HfO$_{2}$:Mn (Pca2₁, 3.12% cation-site substitution, 1.56% of O sites vacant for charge balance) (stress-free, one quasi-random Hf31MnO63 cell, uniform polarization reversal with oxygen crossing the cation planes, through Pbcm) was studied in GGA-PBEsol (remark: the same calculation in r2SCAN+rVV10 missed its lab check; real films switch at far lower fields), where its E$_{c}$,int from the path's maximum slope, forward direction equals 17.5 MV/cm and its homogeneous-switching coercive field from the path's steepest slope, backward equals 17.5 MV/cm. Hf$_{0.5}$Zr$_{0.5}$O$_{2}$:Cd (Pca2₁, 9.38% cation-site substitution, 4.69% of O sites vacant for charge balance) (stress-free, one quasi-random Zr15Hf14Cd3O61 cell, uniform polarization reversal with oxygen crossing the cation planes, through Pbcm) was studied in r2SCAN+rVV10 (remark: this method missed its lab check; the polar phase is strongly distorted; a more distorted form of the stress-free polar phase is lower; real films switch at far lower fields), where its E$_{c}$,int from the path's maximum slope, forward direction equals 20.0 MV/cm and its homogeneous-switching coercive field from the path's steepest slope, backward equals 23.2 MV/cm. wurtzite GaN with La on 8.33% of the cation sites (stress-free, one quasi-random Ga44La4N48 cell, uniform polarization reversal through the layered hexagonal structure) was studied in r²SCAN (remark: the same calculation in r2SCAN+rVV10 missed its lab check; real films switch at far lower fields), where its E$_{c}$,int from the path's maximum slope, forward direction equals 33.7 MV/cm and its homogeneous-switching coercive field from the path's steepest slope, backward equals 33.4 MV/cm. Within r²SCAN, polar orthorhombic (Pca21) HfO2 with Sr on 3.12% of the cation sites and compensating vacancies on 1.56% of the O sites ((111) film at +1% biaxial strain, one quasi-random Hf31SrO63 cell, uniform polarization reversal through the tetragonal structure) (remark: the same calculation in r2SCAN+rVV10 missed its lab check; the tetragonal structure is distorted; real films switch at far lower fields) is found to have an E$_{c}$,int from the path's maximum slope, forward direction of 16.3 MV/cm and a homogeneous-switching coercive field from the path's steepest slope, backward of 7.9 MV/cm. Y-substituted wurtzite Al$_{0.75}$Sc$_{0.25}$N (16.7% cation-site substitution) ((0001) film at +1% biaxial strain, one quasi-random Al28Sc12Y8N48 cell, uniform polarization reversal through the layered hexagonal structure) was studied in r²SCAN (remark: the same calculation in r2SCAN+rVV10 missed its lab check; real films switch at far lower fields), where its E$_{c}$,int from the path's maximum slope, forward direction equals 19.3 MV/cm and its homogeneous-switching coercive field from the path's steepest slope, backward equals 20.0 MV/cm. Within r2SCAN+rVV10, HfO$_{2}$:Mn (Pca2₁, 9.38% cation-site substitution, 4.69% of O sites vacant for charge balance) (stress-free, one quasi-random Hf29Mn3O61 cell, uniform polarization reversal with the polar and spacer layers swapping roles) (remark: this method missed its lab check; the polar phase is strongly distorted; real films switch at far lower fields) is found to have an E$_{c}$,int from the path's maximum slope, forward direction of 9.1 MV/cm and a homogeneous-switching coercive field from the path's steepest slope, backward of 3.2 MV/cm. Within LDA, wurtzite Al$_{0.75}$Sc$_{0.25}$N doped with O (6.25% of anion sites), charge-compensated by cation vacancies (2.08% of cation sites) (stress-free, one quasi-random Al35Sc12N45O3 cell, uniform polarization reversal through the layered hexagonal structure) (remark: the same calculation in r2SCAN+rVV10 missed its lab check; real films switch at far lower fields) is found to have an E$_{c}$,int from the path's maximum slope, forward direction of 14.9 MV/cm and a homogeneous-switching coercive field from the path's steepest slope, backward of 13.0 MV/cm. Within GGA-PBEsol, cerium-doped ZrO$_{2}$ in the polar Pca2_1 phase, Ce on 6.25% of cation sites ((111) film at -3% biaxial strain, one quasi-random Zr30Ce2O64 cell, uniform polarization reversal through the tetragonal structure) (remark: the same calculation in r2SCAN+rVV10 missed its lab check; real films switch at far lower fields) is found to have an E$_{c}$,int from the path's maximum slope, forward direction of 11.1 MV/cm and a homogeneous-switching coercive field from the path's steepest slope, backward of 8.0 MV/cm. Within GGA-PBEsol, Hf$_{0.5}$Zr$_{0.5}$O$_{2}$:B (Pca2₁, 6.25% cation-site substitution, 1.56% of O sites vacant for charge balance) (stress-free, one quasi-random Hf15Zr15B2O63 cell, uniform polarization reversal with oxygen crossing the cation planes, through Pbcm) (remark: the same calculation in r2SCAN+rVV10 missed its lab check; real films switch at far lower fields) is found to have an E$_{c}$,int from the path's maximum slope, forward direction of 30.5 MV/cm and a homogeneous-switching coercive field from the path's steepest slope, backward of 51.5 MV/cm. polar o-ZrO$_{2}$ co-doped on the cation sublattice with Sc (6.25%) and Nb (6.25%) (stress-free, one quasi-random Zr28Sc2Nb2O64 cell, uniform polarization reversal with oxygen crossing the cation planes, through Pbcm) was studied in r²SCAN (remark: the same calculation in r2SCAN+rVV10 missed its lab check; real films switch at far lower fields), where its E$_{c}$,int from the path's maximum slope, forward direction equals 14.3 MV/cm and its homogeneous-switching coercive field from the path's steepest slope, backward equals 14.2 MV/cm. Hf$_{0.5}$Zr$_{0.5}$O$_{2}$:La (Pca2₁, 6.25% cation-site substitution, 1.56% of O sites vacant for charge balance) ((111) film at -1% biaxial strain, one quasi-random Hf15Zr15La2O63 cell, uniform polarization reversal through the tetragonal structure) was studied in r2SCAN+rVV10 (remark: this method missed its lab check; the tetragonal structure is distorted; real films switch at far lower fields), where its E$_{c}$,int from the path's maximum slope, forward direction equals 8.9 MV/cm and its homogeneous-switching coercive field from the path's steepest slope, backward equals 6.3 MV/cm. ferroelectric orthorhombic (Pca2_1) ZrO$_{2}$ with 3.12% uncompensated oxygen vacancies (per O site) (stress-free, Zr32O62 cell, uniform polarization reversal with oxygen crossing the cation planes, through Pbcm) was studied in LDA (remark: the same calculation in r2SCAN+rVV10 missed its lab check; real films switch at far lower fields), where its E$_{c}$,int from the path's maximum slope, forward direction equals 12.2 MV/cm and its homogeneous-switching coercive field from the path's steepest slope, backward equals 12.2 MV/cm. Within LDA, polar o-Hf$_{0.5}$Zr$_{0.5}$O$_{2}$ co-doped on the cation sublattice with Gd (12.5%) and Nb (12.5%) (stress-free, one quasi-random Hf12Zr12Gd4Nb4O64 cell, uniform polarization reversal with oxygen crossing the cation planes, through Pbcm) (remark: the same calculation in r2SCAN+rVV10 missed its lab check; real films switch at far lower fields) is found to have an E$_{c}$,int from the path's maximum slope, forward direction of 15.1 MV/cm and a homogeneous-switching coercive field from the path's steepest slope, backward of 16.1 MV/cm. Within r²SCAN, polar orthorhombic (Pca21) Hf0.5Zr0.5O2 with Zn on 3.12% of the cation sites and compensating vacancies on 1.56% of the O sites (stress-free, one quasi-random Zr16Hf15ZnO63 cell, uniform polarization reversal with oxygen crossing the cation planes, through Pbcm) (remark: the same calculation in r2SCAN+rVV10 missed its lab check; real films switch at far lower fields) is found to have an E$_{c}$,int from the path's maximum slope, forward direction of 16.1 MV/cm and a homogeneous-switching coercive field from the path's steepest slope, backward of 16.1 MV/cm. polar orthorhombic (Pca21) HfO2 with Lu on 3.12% of the cation sites and Nb on 3.12% of the cation sites (stress-free, one quasi-random Hf30LuNbO64 cell, uniform polarization reversal with the polar and spacer layers swapping roles) was studied in GGA-PBEsol (remark: the same calculation in r2SCAN+rVV10 missed its lab check; another path to the same state is lower; real films switch at far lower fields), where its E$_{c}$,int from the path's maximum slope, forward direction equals 15.6 MV/cm and its homogeneous-switching coercive field from the path's steepest slope, backward equals 15.8 MV/cm. polar orthorhombic (Pca21) ZrO2 with La on 3.12% of the cation sites and Ta on 3.12% of the cation sites (stress-free, one quasi-random Zr30LaTaO64 cell, uniform polarization reversal with oxygen crossing the cation planes, through Pbcm) was studied in r2SCAN+rVV10 (remark: this method missed its lab check; real films switch at far lower fields), where its E$_{c}$,int from the path's maximum slope, forward direction equals 13.8 MV/cm and its homogeneous-switching coercive field from the path's steepest slope, backward equals 14.1 MV/cm. Within LDA, cerium-doped ZrO$_{2}$ in the polar Pca2_1 phase, Ce on 3.12% of cation sites (stress-free, one quasi-random Zr31CeO64 cell, uniform polarization reversal with the polar and spacer layers swapping roles) (remark: the same calculation in r2SCAN+rVV10 missed its lab check; real films switch at far lower fields) is found to have an E$_{c}$,int from the path's maximum slope, forward direction of 9.9 MV/cm and a homogeneous-switching coercive field from the path's steepest slope, backward of 9.4 MV/cm. Within LDA, Er-substituted wurtzite AlN (25% cation-site substitution) (stress-free, one quasi-random Al36Er12N48 cell, uniform polarization reversal through the layered hexagonal structure) (remark: the same calculation in r2SCAN+rVV10 missed its lab check; real films switch at far lower fields) is found to have an E$_{c}$,int from the path's maximum slope, forward direction of 22.2 MV/cm and a homogeneous-switching coercive field from the path's steepest slope, backward of 20.5 MV/cm. Within r²SCAN, HfO$_{2}$:Al (Pca2₁, 6.25% cation-site substitution, 1.56% of O sites vacant for charge balance) ((001) film at -3% biaxial strain, one quasi-random Hf30Al2O63 cell, uniform polarization reversal with oxygen crossing the cation planes, through Pbcm) (remark: the same calculation in r2SCAN+rVV10 missed its lab check; real films switch at far lower fields) is found to have an E$_{c}$,int from the path's maximum slope, forward direction of 18.0 MV/cm and a homogeneous-switching coercive field from the path's steepest slope, backward of 14.0 MV/cm. ferroelectric orthorhombic (Pca2_1) Hf$_{0.5}$Zr$_{0.5}$O$_{2}$ with 1.56% uncompensated oxygen vacancies (per O site) ((001) film at -2% biaxial strain, one quasi-random Hf16Zr16O63 cell, uniform polarization reversal through the tetragonal structure) was studied in r²SCAN (remark: the same calculation in r2SCAN+rVV10 missed its lab check; real films switch at far lower fields), where its E$_{c}$,int from the path's maximum slope, forward direction equals 14.9 MV/cm and its homogeneous-switching coercive field from the path's steepest slope, backward equals 14.7 MV/cm. polar orthorhombic (Pca21) HfO$_{2}$ with La on 6.25% of the cation sites and F on 3.12% of the anion sites (stress-free, one quasi-random Hf30La2O62F2 cell, uniform polarization reversal with oxygen crossing the cation planes, through Pbcm) was studied in r2SCAN+rVV10 (remark: this method missed its lab check; real films switch at far lower fields), where its E$_{c}$,int from the path's maximum slope, forward direction equals 17.8 MV/cm and its homogeneous-switching coercive field from the path's steepest slope, backward equals 17.0 MV/cm. polar o-Hf$_{0.5}$Zr$_{0.5}$O$_{2}$ co-doped on the cation sublattice with Lu (12.5%) and Nb (12.5%) (stress-free, one quasi-random Hf12Zr12Lu4Nb4O64 cell, uniform polarization reversal through the tetragonal structure) was studied in r²SCAN (remark: the same calculation in r2SCAN+rVV10 missed its lab check; real films switch at far lower fields), where its E$_{c}$,int from the path's maximum slope, forward direction equals 9.6 MV/cm and its homogeneous-switching coercive field from the path's steepest slope, backward equals 10.8 MV/cm. Within r2SCAN+rVV10, In-substituted wurtzite Al$_{0.75}$Sc$_{0.25}$N (12.5% cation-site substitution) (stress-free, one quasi-random Al30Sc12In6N48 cell, uniform polarization reversal through the layered hexagonal structure) (remark: this method missed its lab check; real films switch at far lower fields) is found to have an E$_{c}$,int from the path's maximum slope, forward direction of 19.3 MV/cm and a homogeneous-switching coercive field from the path's steepest slope, backward of 19.0 MV/cm. Within GGA-PBEsol, Mo-doped polar orthorhombic (Pca2_1) ZrO$_{2}$ with Mo on 6.25% of the cation sites and compensating vacancies on 3.12% of the cation sites (stress-free, one quasi-random Zr29Mo2O64 cell, uniform polarization reversal with oxygen crossing the cation planes, through Pbcm) (remark: the same calculation in r2SCAN+rVV10 missed its lab check; real films switch at far lower fields) is found to have an E$_{c}$,int from the path's maximum slope, forward direction of 15.6 MV/cm and a homogeneous-switching coercive field from the path's steepest slope, backward of 19.9 MV/cm. Within r²SCAN, Hf$_{0.5}$Zr$_{0.5}$O$_{2}$:Sm (Pca2₁, 6.25% cation-site substitution, 1.56% of O sites vacant for charge balance) (stress-free, one quasi-random Hf15Zr15Sm2O63 cell, uniform polarization reversal through the tetragonal structure) (remark: the same calculation in r2SCAN+rVV10 missed its lab check; the tetragonal structure is distorted; real films switch at far lower fields) is found to have an E$_{c}$,int from the path's maximum slope, forward direction of 11.9 MV/cm and a homogeneous-switching coercive field from the path's steepest slope, backward of 7.5 MV/cm. Within GGA-PBEsol, wurtzite AlN with La on 8.33% of the cation sites ((0001) film at +1% biaxial strain, one quasi-random Al44La4N48 cell, uniform polarization reversal through the layered hexagonal structure) (remark: the same calculation in r2SCAN+rVV10 missed its lab check; real films switch at far lower fields) is found to have an E$_{c}$,int from the path's maximum slope, forward direction of 29.2 MV/cm and a homogeneous-switching coercive field from the path's steepest slope, backward of 28.8 MV/cm. polar orthorhombic (Pca21) HfO2 ((111) film at -3% biaxial strain, uniform polarization reversal through the tetragonal structure) was studied in r2SCAN+rVV10 (remark: this method missed its lab check; the tetragonal structure is distorted; real films switch at far lower fields), where its E$_{c}$,int from the path's maximum slope, forward direction equals 12.4 MV/cm and its homogeneous-switching coercive field from the path's steepest slope, backward equals 12.5 MV/cm. polar Pca2₁ orthorhombic ZrO$_{2}$ (stress-free, uniform polarization reversal through the tetragonal structure) was studied in r2SCAN+rVV10 (remark: this method missed its lab check; real films switch at far lower fields), where its E$_{c}$,int from the path's maximum slope, forward direction equals 10.9 MV/cm and its homogeneous-switching coercive field from the path's steepest slope, backward equals 11.0 MV/cm. Within LDA, La-substituted wurtzite Al$_{0.67}$Sc$_{0.33}$N (16.7% cation-site substitution) ((0001) film at +2% biaxial strain, one quasi-random Al24Sc16La8N48 cell, uniform polarization reversal through the layered hexagonal structure) (remark: the same calculation in r2SCAN+rVV10 missed its lab check; real films switch at far lower fields) is found to have an E$_{c}$,int from the path's maximum slope, forward direction of 15.9 MV/cm and a homogeneous-switching coercive field from the path's steepest slope, backward of 20.1 MV/cm. Within r²SCAN, (Ca, Zr)-codoped w-Al$_{0.75}$Sc$_{0.25}$N with Ca on 4.17% and Zr on 4.17% of cation sites (stress-free, one quasi-random Al32Sc12Zr2Ca2N48 cell, uniform polarization reversal through the layered hexagonal structure) (remark: the same calculation in r2SCAN+rVV10 missed its lab check; real films switch at far lower fields) is found to have an E$_{c}$,int from the path's maximum slope, forward direction of 15.8 MV/cm and a homogeneous-switching coercive field from the path's steepest slope, backward of 13.7 MV/cm. HfO$_{2}$:Ni (Pca2₁, 9.38% cation-site substitution, 4.69% of O sites vacant for charge balance) (stress-free, one quasi-random Hf29Ni3O61 cell, uniform polarization reversal with oxygen crossing the cation planes, through Pbcm) was studied in r²SCAN (remark: the same calculation in r2SCAN+rVV10 missed its lab check; real films switch at far lower fields), where its E$_{c}$,int from the path's maximum slope, forward direction equals 24.7 MV/cm and its homogeneous-switching coercive field from the path's steepest slope, backward equals 13.1 MV/cm. Hf$_{0.5}$Zr$_{0.5}$O$_{2}$:Sb (Pca2₁, 12.5% cation-site substitution, 3.12% of O sites vacant for charge balance) (stress-free, one quasi-random Hf14Zr14Sb4O62 cell, uniform polarization reversal with oxygen crossing the cation planes, through Pbcm) was studied in r²SCAN (remark: the same calculation in r2SCAN+rVV10 missed its lab check; real films switch at far lower fields), where its E$_{c}$,int from the path's maximum slope, forward direction equals 17.8 MV/cm and its homogeneous-switching coercive field from the path's steepest slope, backward equals 14.5 MV/cm.